First-principles data

formula & space group & method & result \\
\hline
tetragonal CuAg & P4/nmm, tetragonal & LDA & computed band gap E$_g$ 0.0 eV \\
trigonal MoSi$_5$C$_6$ & P3m1, trigonal & r²SCAN & lowest zone-center optical phonon frequency (negative if imaginary) 94.26 cm⁻¹ \\